TlBa2TaO6 [Fm-3m] by DFT (r2SCAN) => net moment 0.00 μB per atom
W2B (ditungsten boride) [I4/m] by DFT (r2SCAN) => net moment 0.00 μB per atom